Calculated properties

When KMg3AlSi3O10(OH)2 [P1] is calculated with r2SCAN meta-GGA, the distance to the next valence band is 0.00 eV.
When ScHf2P2 [P4/mbm] is calculated with r2SCAN meta-GGA, the plasma frequency is 2.14 eV, the rms Fermi velocity is 2.78 ×10⁵ m/s, the resistivity times mean free path is 31.5 ×10⁻¹⁶ Ω m², the lowest plasma frequency is 1.55 eV, the highest plasma frequency is 2.99 eV and the resistivity times mean free path along best axis is 16.4 ×10⁻¹⁶ Ω m².